Computed values

Q: What does DFT (r2SCAN) give for orthorhombic CaIrZnSn (Cmc2_1)?
A: The electric field gradient (EFG) Vzz at iridium nuclei is 15.0 ×10²¹ V/m² and the iridium electric field gradient (EFG) asymmetry parameter is 0.21.

Q: What does DFT (r2SCAN) give for rhombohedral Y4Ir2Cu (R-3m)?
A: The electric field gradient (EFG) Vzz at iridium nuclei is 0.46 ×10²¹ V/m², the iridium electric field gradient (EFG) asymmetry parameter is 0.00, the magnitude of CQ(Ir) is 9.08 MHz and the highest NQR transition frequency for Ir is 4.54 MHz.

Task: estimate the DFT (r2SCAN) result for ZrPtGa2 (Cmcm).
Answer: electric field gradient (EFG) Vzz at platinum nuclei 15.7 ×10²¹ V/m² and platinum electric field gradient (EFG) asymmetry parameter 0.25

Q: What does DFT (r2SCAN) give for tetragonal Li2RhPtCd2In2 (P-4m2)?
A: The electric field gradient (EFG) Vzz at platinum nuclei is 0.98 ×10²¹ V/m² and the platinum electric field gradient (EFG) asymmetry parameter is 0.00.

Task: estimate the DFT (r2SCAN) result for triclinic Rh7PtGa4 (P-1).
Answer: electric field gradient (EFG) Vzz at platinum nuclei -4.81 ×10²¹ V/m² and platinum electric field gradient (EFG) asymmetry parameter 0.61

Task: estimate the DFT (r2SCAN) result for monoclinic Sc8AuGa2 (C2/m).
Answer: electric field gradient (EFG) Vzz at gold nuclei -5.02 ×10²¹ V/m², gold electric field gradient (EFG) asymmetry parameter 0.39, magnitude of CQ(Au) 66.3 MHz and highest NQR transition frequency for Au 34.0 MHz

Q: What does DFT (r2SCAN) give for Mg2NiIrGe2 (Ibam)?
A: The electric field gradient (EFG) Vzz at iridium nuclei is -5.37 ×10²¹ V/m², the iridium electric field gradient (EFG) asymmetry parameter is 0.73, the magnitude of CQ(Ir) is 106 MHz and the highest NQR transition frequency for Ir is 57.5 MHz.

Task: estimate the DFT (r2SCAN) result for BaIrAl6 (P4/mmm).
Answer: electric field gradient (EFG) Vzz at iridium nuclei 7.72 ×10²¹ V/m² and iridium electric field gradient (EFG) asymmetry parameter 0.00

Q: What does DFT (r2SCAN) give for monoclinic NaIrF6 (C2/m)?
A: The electric field gradient (EFG) Vzz at iridium nuclei is 46.4 ×10²¹ V/m² and the iridium electric field gradient (EFG) asymmetry parameter is 0.04.

Task: estimate the DFT (r2SCAN) result for tetragonal CaMnIrSi2 (I-4m2).
Answer: electric field gradient (EFG) Vzz at manganese nuclei 0.57 ×10²¹ V/m²

Q: What does DFT (r2SCAN) give for orthorhombic TiNbAuGa (Pmmm)?
A: The electric field gradient (EFG) Vzz at gold nuclei is -24.4 ×10²¹ V/m², the gold electric field gradient (EFG) asymmetry parameter is 0.81, the magnitude of CQ(Au) is 323 MHz and the highest NQR transition frequency for Au is 178 MHz.

Q: What does DFT (r2SCAN) give for tetragonal Sr2IrIn8 (P4/mmm)?
A: The electric field gradient (EFG) Vzz at iridium nuclei is -0.59 ×10²¹ V/m² and the iridium electric field gradient (EFG) asymmetry parameter is 0.00.

Q: What does r2SCAN+rVV10 give for monoclinic osmium trioxide difluoride (P2_1/c)?
A: The electric field gradient (EFG) Vzz at osmium nuclei is -37.2 ×10²¹ V/m², the osmium electric field gradient (EFG) asymmetry parameter is 0.38, the magnitude of CQ(Os) is 774 MHz and the highest NQR transition frequency for Os is 396 MHz.

Q: What does DFT (r2SCAN) give for orthorhombic Co5Ir (Amm2)?
A: The electric field gradient (EFG) Vzz at iridium nuclei is 5.61 ×10²¹ V/m², the iridium electric field gradient (EFG) asymmetry parameter is 0.66, the magnitude of CQ(Ir) is 111 MHz and the highest NQR transition frequency for Ir is 59.2 MHz.

Q: What does DFT (r2SCAN) give for hexagonal Pd5AuIn3 (P6_3/mcm)?
A: The electric field gradient (EFG) Vzz at gold nuclei is -14.1 ×10²¹ V/m², the gold electric field gradient (EFG) asymmetry parameter is 0.00, the magnitude of CQ(Au) is 187 MHz and the highest NQR transition frequency for Au is 93.5 MHz.

Q: What does DFT (r2SCAN) give for orthorhombic La3MgIn (Cmcm)?
A: The electric field gradient (EFG) Vzz at magnesium nuclei is -0.27 ×10²¹ V/m², the magnesium electric field gradient (EFG) asymmetry parameter is 0.18, the magnitude of CQ(Mg) is 1.30 MHz, the highest NQR transition frequency for Mg is 0.387 MHz, the electric field gradient (EFG) Vzz at indium nuclei is -1.54 ×10²¹ V/m² and the indium electric field gradient (EFG) asymmetry parameter is 0.55.

Q: What does r2SCAN+rVV10 give for tetragonal Rb5RuO4 (P4/nmm)?
A: The electric field gradient (EFG) Vzz at ruthenium nuclei is 4.64 ×10²¹ V/m², the ruthenium electric field gradient (EFG) asymmetry parameter is 0.00, the magnitude of CQ(Ru) is 51.6 MHz, the highest NQR transition frequency for Ru is 15.5 MHz, the electric field gradient (EFG) Vzz at oxygen nuclei is -1.89 ×10²¹ V/m² and the oxygen electric field gradient (EFG) asymmetry parameter is 0.86.

Q: What does DFT (r2SCAN) give for BaAuZn2 (Cmcm)?
A: The electric field gradient (EFG) Vzz at barium nuclei is -9.25 ×10²¹ V/m², the electric field gradient (EFG) Vzz at gold nuclei is 27.7 ×10²¹ V/m² and the gold electric field gradient (EFG) asymmetry parameter is 0.37.

Task: estimate the DFT (r2SCAN) result for cubic NdIrSi (P2_13).
Answer: electric field gradient (EFG) Vzz at iridium nuclei 32.5 ×10²¹ V/m², iridium electric field gradient (EFG) asymmetry parameter 0.00, magnitude of CQ(Ir) 642 MHz and highest NQR transition frequency for Ir 321 MHz

Task: estimate the r2SCAN+rVV10 result for trigonal AuIn2Te4 (P3m1).
Answer: electric field gradient (EFG) Vzz at gold nuclei -0.60 ×10²¹ V/m², gold electric field gradient (EFG) asymmetry parameter 0.00, magnitude of CQ(Au) 7.98 MHz and highest NQR transition frequency for Au 3.99 MHz

Task: estimate the DFT (r2SCAN) result for rhombohedral platinum monosilicide (R-3m).
Answer: electric field gradient (EFG) Vzz at platinum nuclei -2.26 ×10²¹ V/m² and platinum electric field gradient (EFG) asymmetry parameter 0.15

Task: estimate the DFT (r2SCAN) result for monoclinic ordered Ba2.5Sr0.5Pd2 (C2/m).
Answer: electric field gradient (EFG) Vzz at strontium nuclei 0.21 ×10²¹ V/m², strontium electric field gradient (EFG) asymmetry parameter 0.24, magnitude of CQ(Sr) 1.56 MHz and highest NQR transition frequency for Sr 0.259 MHz

Q: What does DFT (r2SCAN) give for NaCePd2In4 (Amm2)?
A: The electric field gradient (EFG) Vzz at sodium nuclei is 0.84 ×10²¹ V/m², the sodium electric field gradient (EFG) asymmetry parameter is 0.89, the magnitude of CQ(Na) is 2.12 MHz and the highest NQR transition frequency for Na is 1.19 MHz.

Task: estimate the DFT (r2SCAN) result for Li4HfIrO6 (C2).
Answer: electric field gradient (EFG) Vzz at hafnium nuclei -4.27 ×10²¹ V/m², hafnium electric field gradient (EFG) asymmetry parameter 0.30, magnitude of CQ(Hf) 348 MHz, highest NQR transition frequency for Hf 73.9 MHz, electric field gradient (EFG) Vzz at iridium nuclei -34.0 ×10²¹ V/m² and iridium electric field gradient (EFG) asymmetry parameter 0.49